{"formula": "TiWN2", "sg": "Pmm2", "xc": "r2SCAN meta-GGA", "bulk modulus K [GPa]": 348}